Calculated properties

formula  symmetry  method  remark  formation energy per atom [eV atom⁻¹]
Al$_{2}$BiO$_{6}$V  R3, #146  DFT-PBE  doubtful: it includes the strain energy of another functional's geometry  -2.15
Gd3CuSiS7  P63  PBE+U  -  -1.81
La2FeAlO6  C2/m  DFT-PBE  -  -2.78
Bi$_{2}$Br$_{2}$OS  P$\bar{4}$m2, #115  r2SCAN+D4  -  -0.85